Computed values

Compound; Symmetry; Case; Functional; Remark; Result
trigonal Ni2InSn2; P3m1, #156; -; rSCAN; -; DOS near EF (about ±0.2 eV) 0.473 states/eV per atom
monoclinic FeNb2TeS5; Cm, #8; -; r2SCAN; -; "DOS near EF (about ±0.2 eV) 0.172 states/eV per atom; maximum local spin moment 2.513 Bohr magnetons"
orthorhombic MnFe3PtNi3; Imm2, #44; +1% biaxial strain in the (001) plane; r2SCAN; -; "DOS near EF (about ±0.2 eV) 0.601 states/eV per atom; degree of spin polarisation around EF -53.23 %; maximum local spin moment 3.722 Bohr magnetons; ΔE vs. the undeformed cell 1.625 meV/atom; average in-plane stress (tensile positive) 1.902 GPa"
orthorhombic U2TlSe6; Immm, #71; +3.6% biaxial strain in the (001) plane; PBEsol; -; "DOS near EF (about ±0.2 eV) 1.616 states/eV per atom; degree of spin polarisation around EF 92.21 %; maximum local spin moment 1.724 Bohr magnetons; ΔE vs. the undeformed cell 23.59 meV/atom; average in-plane stress (tensile positive) 3.772 GPa"
rutile WO2; -; -; LDA; doubtful; DOS near EF (about ±0.2 eV) 0.279 states/eV per atom
tetragonal ScNiC2; P4/nmm, #129; -; vdW-DF3-opt1; -; DOS near EF (about ±0.2 eV) 0.421 states/eV per atom
tetragonal VMo7; P4/mmm, #123; -; rVV10; -; DOS near EF (about ±0.2 eV) 0.556 states/eV per atom
rhombohedral Pd3In2Sn3; R-3m, #166; -; HISS; -; DOS near EF (about ±0.2 eV) 0.298 states/eV per atom
Pt2Ni2Ge3Si; Pm; -; WC; -; DOS near EF (about ±0.2 eV) 0.361 states/eV per atom
TaZn3; I4/mmm; -; HSEsol; -; DOS near EF (about ±0.2 eV) 0.499 states/eV per atom
Pt3Cu4; R3m; at 6 GPa; r2SCAN; -; DOS near EF (about ±0.2 eV) 0.447 states/eV per atom
Co2Ag3Al3; P4/mmm; at 7.5 GPa; PBEsol; -; "DOS near EF (about ±0.2 eV) 0.458 states/eV per atom; degree of spin polarisation around EF 6.94 %; maximum local spin moment 0.427 Bohr magnetons; MCA energy (positive for easy-axis anisotropy) -0.001 meV/atom; MAE density (easy axis if positive) -0.017 MJ/m³; mL (most magnetic element) 0.020 Bohr magnetons"
orthorhombic HgGe2SnSe4; Cmmm, #65; on the lattice of HgGe2SnS4; HSE06; -; DOS near EF (about ±0.2 eV) 0.128 states/eV per atom
tetragonal V2Rh3; I4/mmm, #139; on the lattice of V2Pd3; LDA; -; DOS near EF (about ±0.2 eV) 1.361 states/eV per atom
LaPtPb2Si; I4mm; -1.2% uniaxial strain along [110]; optB88-vdW; -; "DOS near EF (about ±0.2 eV) 0.428 states/eV per atom; ΔE vs. the undeformed cell 0.663 meV/atom; σ (uniaxial, tension positive) -0.673 GPa"
Co2C; Pnnm; +1.6% uniaxial strain along [001], other dimensions held; LDA; -; DOS near EF (about ±0.2 eV) 0.964 states/eV per atom